scalar-relativistic LDA gives an isolated Rb⁰–Ir⁰ atom pair (lowest electronic state found, unrestricted calculation) (remark: unlike r2SCAN's) a net number of unpaired spins (2 Å apart) of 0.00.
r2SCAN+rVV10 predicts that the reaction [C5H7O2]* + Hf(NMe2)4 → NMe2* + [C5H7O2]Hf(NMe2)3* (Hf(NMe2)4 = tetrakis(dimethylamido)hafnium) at a full inhibitor layer of acetylacetone (enol) (bound by Hacac → C5H7O2* + ½ H2; 2.7 per nm²) on pristine Cu(111) (slab cell with a surface area of 1.48 nm²) (remark: not checked against measurements; an unconfirmed saddle; includes a rearrangement of the surface) has an activation barrier (from the adsorbed state) of 0.66 eV.
PBEsol + Landauer transport gives the fcc Rh Σ3 [1-10] ATGB with (11-1)/(-1-15) planes (remark: the same calculation in r2SCAN missed its lab check) a specific resistance of 0.355 fΩ m², a mean electron reflection probability (incident from the (11-1) grain) of 42.8 %, a mean electron reflection probability (incident from the (-1-15) grain) of 46.6 % and a Landauer conductance per area of 1.260 ×10¹⁵ S/m².
r2SCAN+rVV10//rev-vdW-DF2 gives Ir(MeCp)(cod) adsorbed on Ir(111) precovered with 5.6 NH per nm² (1.61 nm² cell, cod: 1,5-cyclooctadiene) (remark: the same calculation in rev-vdW-DF2 missed its lab check on clean surfaces; the layer has a lower arrangement that the search missed; the search may have missed a lower arrangement of the layer) an adsorption energy (negative if bound) of -1.34 eV.